Computed values

compound & system & method & remark & result \\
\hline
MoBr(ads) on B-precovered Mo(110) with an B areal density of 23.2 × 10^14 cm⁻² & simulation cell of 1.12 nm² in the surface plane & r2SCAN+rVV10//rev-vdW-DF2 & the same calculation in rev-vdW-DF2 missed its lab check on clean surfaces & ΔE$_{f}$ (vs. Mo(s), HBr(g), H$_{2}$(g)) -3.32 eV \\
interstitial F in amorphous In-Ga-Zn oxide (In:Ga:Zn = 2:1:2) & at a site where it rests at charge -1 as a fluoride ion, with F bonded to In at 2.13 Å, In at 2.32 Å, Fermi level at the conduction band minimum, against ½F2 & DFT-HSE06 & a learned potential made the glass; not checked against measurements; one site in one model & formation energy in charge state -1 -2.97 eV \\
C2(ads) on F-precovered Ru(0001) with an F areal density of 11.8 × 10^14 cm⁻² & simulation cell of 1.02 nm² in the surface plane & rev-vdW-DF2 & this method missed its lab check on clean surfaces; the layer rearranges into a higher form than its reference, and a lower one may exist & formation energy referenced to gas-phase CH$_{4}$ and H$_{2}$ 5.14 eV; ΔΔE_ads vs. clean surface (positive = weaker binding) 2.20 eV \\
NH/PtSi(011), Si-terminated, axes b < a < c & - & optB88-vdW//rev-vdW-DF2 & the same calculation in rev-vdW-DF2 missed its lab check; the surface itself rearranges & formation energy referenced to gas-phase NH$_{3}$ and H$_{2}$ 0.13 eV \\
TiI2 adsorbed on Al-terminated γ-TiAl(110) & - & r2SCAN+rVV10//rev-vdW-DF2 & the same calculation in rev-vdW-DF2 missed its lab check; the energy of spin polarization is rev-vdW-DF2's; the slab's lower magnetic state isn't used & ΔE$_{f}$ (vs. Ti(s), HI(g), H$_{2}$(g)) -4.08 eV \\
SiCl adsorbed on the silicon-terminated (112) face of tetragonal MoSi$_{2}$ already carrying 7.3 silicon adatoms per square nanometer & simulation cell of 1.24 nm² in the surface plane & RPBE//rev-vdW-DF2 & the same calculation in rev-vdW-DF2 missed its lab check on clean surfaces; the surface itself rearranges; the layer rearranges into a lower form than its reference; the search may have missed a lower arrangement of the layer & formation energy (gas-phase references: SiH$_{4}$, HCl, H$_{2}$) -0.59 eV; ΔΔE_ads vs. clean surface (positive = weaker binding) 0.03 eV \\
+2 charged peroxide defect (self-trapped holes) in amorphous indium gallium zinc oxide (In:Ga:Zn = 10:1:1) & on atoms within a few Å of an O site at the top of the valence band, originally bonded to Zn at 2.08 Å, In at 2.10 Å, In at 2.11 Å, In at 2.21 Å, Fermi level at the conduction band minimum, against the perfect film & DFT-HSE06 & a learned potential made the glass; not checked against measurements, and a related check on crystals missed; one site in one model & formation energy in charge state +2 2.61 eV \\
AlFI$_{3}$ on Al/Ir-terminated IrAl(110) & - & optB88-vdW//rev-vdW-DF2 & the same calculation in rev-vdW-DF2 missed its lab check; a bond is so stretched that an adsorbate may be little more than its pieces; some starts fell apart, so it may be short-lived & formation energy ΔE$_{f}$ with respect to solid aluminum and gaseous HF, HI and H$_{2}$ -7.70 eV \\
nitrogen-on-oxygen substitutional defect in amorphous indium-gallium-zinc oxide (In:Ga:Zn molar ratio of 5:1:6) & O site originally coordinated by two Zn (1.90, 1.93 Å) and one In (2.09 Å), Fermi level at the CBM, referenced to ½N$_{2}$ and ½O$_{2}$ & DD-PBE0 & a learned potential made the glass; not checked against measurements, and a related check on crystals missed; one site in one model & formation energy in charge state +1 5.70 eV; formation energy in charge state -1 3.75 eV \\
Al(N(CH3)2)(dmap) adsorbed on Al-terminated θ-CuAl2(001) & dmap: 1-dimethylamino-2-propoxide & RPBE//rev-vdW-DF2 & the same calculation in rev-vdW-DF2 missed its lab check & formation energy (reference states: Al(s), CH$_{4}$(g), H$_{2}$O(g), NH$_{3}$(g), H$_{2}$(g)) 6.40 eV \\
cyclo-CH(SiCl)CHCHCHCH/NiSi(111) (Ni/Si termination) & - & optB88-vdW//rev-vdW-DF2 & the same calculation in rev-vdW-DF2 missed its lab check & formation energy relative to HCl(g), SiH$_{4}$(g), CH$_{4}$(g) and H$_{2}$(g) 3.33 eV \\
AlClI on Al/Rh-terminated RhAl(110) & - & RPBE//rev-vdW-DF2 & the same calculation in rev-vdW-DF2 missed its lab check; a pose with a barely broken bond is lower; some starts fell apart, so it may be short-lived & formation energy ΔE$_{f}$ with respect to solid aluminum and gaseous HCl, HI and H$_{2}$ -3.26 eV \\
O vacancy near an interface of the HfO$_{2}$/SiO$_{2}$/Si(001) stack & 3.5 Å into the amorphous HfO2 from interface 2, the first interface of SiO2 with HfO2, at a site bonded to 3 Hf, Fermi level at the VBM of Si, against O2 molecules & HISS & one site in one model; a nearby site is lower; a lower state of another sort isn't counted; not checked against measurements & defect formation energy in charge state +1 5.81 eV \\
Ru(ads) on RuAl(100) (Al termination, O precoverage 14.0 nm⁻²) & simulation cell of 1.07 nm² in the surface plane & optB88-vdW//rev-vdW-DF2 & the same calculation in rev-vdW-DF2 missed its lab check on clean surfaces; the surface itself rearranges; an adsorbed atom has sunk below the surface; an adsorbed state may be short-lived; the layer has a lower arrangement that the search missed; may include a further rebuilding of the surface & formation energy, Ru(s) reference 0.85 eV; ΔΔE_ads vs. clean surface (positive = weaker binding) -0.52 eV \\
atomic H adsorbed on Rh(111) precovered with 13.9 H per nm² & 1.01 nm² cell & r2SCAN+rVV10//rev-vdW-DF2 & the same calculation in rev-vdW-DF2 missed its lab check on clean surfaces; the slab's lower magnetic state isn't used & formation energy w.r.t. H$_{2}$ gas -0.60 eV; ΔΔE_ads vs. clean surface (positive = weaker binding) 0.04 eV \\
Ti(CH$_{3}$)Cl adsorbed on C54-TiSi$_{2}$(111) with Si termination & - & optB88-vdW//rev-vdW-DF2 & the same calculation in rev-vdW-DF2 missed its lab check & formation energy ΔE$_{f}$ with respect to solid titanium and gaseous CH$_{4}$, HCl and H$_{2}$ -1.81 eV \\
an interstitial O2 molecule in amorphous InGaZnO4 of low density (5.24 g/cm³) & at a site beside a void where it rests at charge 0 as a triplet O2 molecule, with O bonded to no metal, and O bonded to Zn at 2.40 Å, Fermi level at the conduction band minimum, against O2 gas & DFT-HSE06 & a learned potential made the glass; not checked against measurements, and a related check on crystals missed; without dispersion; one site in one model & formation energy in charge state 0 0.20 eV; formation energy in charge state -1 -0.36 eV; formation energy in charge state -2 -0.55 eV \\
CHCHCCHO on the (111) surface of iridium & - & rev-vdW-DF2 & this method missed its lab check & formation energy (gas-phase references: CH$_{4}$, H$_{2}$O, H$_{2}$) 3.95 eV \\
CCHCHCHC on Si-terminated TaSi$_{2}$(10-12) & - & r2SCAN+rVV10//rev-vdW-DF2 & the same calculation in rev-vdW-DF2 missed its lab check & formation energy referenced to gas-phase CH$_{4}$ and H$_{2}$ 6.07 eV \\
fluorine-on-oxygen substitutional defect in amorphous indium-gallium-zinc oxide (In:Ga:Zn molar ratio of 3:2:1) & at an O site with original In–O bond lengths of 2.08, 2.13 and 2.27 Å, E$_{F}$ at the CBM, referenced to ½F$_{2}$ and ½O$_{2}$ & HSE06 (relaxed in HSE06) & a learned potential made the glass; not checked against measurements; one site in one model & formation energy in charge state +1 -1.26 eV; formation energy in charge state -1 -0.45 eV \\
Al(C$_{2}$H$_{5}$)Cl on Al-terminated Al$_{3}$Ti(110) & - & optB88-vdW//rev-vdW-DF2 & the same calculation in rev-vdW-DF2 missed its lab check & formation energy ΔE$_{f}$ with respect to solid aluminum and gaseous CH$_{4}$, HCl and H$_{2}$ -1.11 eV \\
CH$_{3}$CH$_{2}$CH$_{2}$CH$_{2}$ on Al/Sc-terminated Al$_{3}$Sc(111) & - & optB88-vdW//rev-vdW-DF2 & the same calculation in rev-vdW-DF2 missed its lab check & formation energy referenced to gas-phase CH$_{4}$ and H$_{2}$ 2.00 eV \\
CH$_{3}$CH$_{2}$CH on Co/Si-terminated CoSi(100) & - & RPBE//rev-vdW-DF2 & the same calculation in rev-vdW-DF2 missed its lab check & formation energy referenced to gas-phase CH$_{4}$ and H$_{2}$ 2.82 eV \\
AlH$_{2}$(N(CH$_{3}$)$_{3}$) on Cu(111) & - & r2SCAN+rVV10//rev-vdW-DF2 & the same calculation in rev-vdW-DF2 missed its lab check; some starts fell apart, so it may be short-lived & formation energy ΔE$_{f}$ with respect to solid aluminum and gaseous CH$_{4}$, NH$_{3}$ and H$_{2}$ 1.13 eV \\
COOH(ads) on β-Mo$_{2}$N(001) (Mo/N-term.) & - & r2SCAN+rVV10//rev-vdW-DF2 & the same calculation in rev-vdW-DF2 missed its lab check & formation energy (gas-phase references: H$_{2}$O, CH$_{4}$, H$_{2}$) 0.43 eV \\
HCOO adsorbed on W(110) & - & RPBE//rev-vdW-DF2 & the same calculation in rev-vdW-DF2 missed its lab check & formation energy (gas-phase references: H$_{2}$O, CH$_{4}$, H$_{2}$) 0.98 eV \\
interstitial O in amorphous In-Zn oxide (In:Zn = 2:1) & at a site where it rests at charge 0 as a peroxide ion, with O bonded to Zn at 1.96 Å, In at 2.20 Å, In at 2.56 Å, and O bonded to Zn at 2.03 Å, In at 2.23 Å, Fermi level at the conduction band minimum, against ½O2 & DFT-HSE06 & a learned potential made the glass; not checked against measurements, and a related check on crystals missed; a single hole may be bound too weakly; one site in one model & formation energy in charge state -1 0.38 eV \\
nitrogen incorporated in place of oxygen in an amorphous Ga-Zn-O network (Ga-to-Zn ratio of 1 to 1) & O site, originally CN = 4 with r(O–Ga) = 1.92, 1.96 Å and r(O–Zn) = 2.00, 2.21 Å, E$_{C}$ − E$_{F}$ = 0, w.r.t. ½N$_{2}$ and ½O$_{2}$ & HISS & a learned potential made the glass; not checked against measurements, and a related check on crystals missed; a single hole may be bound too weakly; one site in one model & formation energy in charge state 0 5.03 eV \\
peroxide O-O dimer (self-trapped holes, defect charge +2) in amorphous In-Zn-O (5:1 In:Zn) & on atoms within a few Å of an O site at the top of the valence band, originally bonded to Zn at 1.97 Å, Zn at 1.99 Å, In at 2.11 Å, In at 2.28 Å, Fermi level at the conduction band minimum, against the perfect film & DFT-r2SCAN & a learned potential made the glass; not checked against measurements, and a related check on crystals missed; one site in one model; the holes would rather be in the valence band & formation energy in charge state +2 1.76 eV \\
chlorine incorporated in place of oxygen in an amorphous In-Ga-O network (In-to-Ga ratio of 3 to 1) & n-type limit (E$_{F}$ at the CBM), chemical potentials set by ½Cl$_{2}$ and ½O$_{2}$, original first shell of the O site: Ga at 1.97 Å, In at 2.12, 2.19 and 2.32 Å & HSE06 (relaxed in HSE06) & a learned potential made the glass; not checked against measurements; one site in one model; includes a lasting rearrangement of the glass & formation energy in charge state -1 3.39 eV \\
interstitial fluorine in amorphous indium gallium zinc oxide (In:Ga:Zn = 1:3:2) & site occupied as fluoride at defect charge -1, F bound 1.91 Å from Ga and 2.16 Å from Zn, electron chemical potential at the CBM, ½F$_{2}$ reference state & DFT-HSE06 & a learned potential made the glass; not checked against measurements; one site in one model & formation energy in charge state -1 -3.57 eV \\
Al(N(CH3)2)(Me-amd) adsorbed on Al/Ni-terminated NiAl(110) & Me-amd: N,N'-dimethylacetamidinate & rev-vdW-DF2 & this method missed its lab check & formation energy ΔE$_{f}$ with respect to solid aluminum and gaseous CH$_{4}$, NH$_{3}$ and H$_{2}$ 2.88 eV \\